| Crystal | Symmetry | System | Functional | Remark | Isotropic ⁷⁵As hyperfine coupling a [MHz] | Axial ⁷⁵As hyperfine coupling b (A∥ = a + 2b) [MHz] |
|---|---|---|---|---|---|---|
| zinc-blende GaAs | F-43m | Zn on Ga's site next to a vacancy of As, charge -1, spin 1/2, about Cs symmetry, nucleus: As with 4 Ga at 2.45 to 2.49 Å, 2.49 Å from the atom with the most spin | r2SCAN on HSE06 geometries | this charge is never the stable one; the isotropic part lacks core polarization; in a test radical the isotropic part was over 25% off the all-electron value | 124 | 15.6 |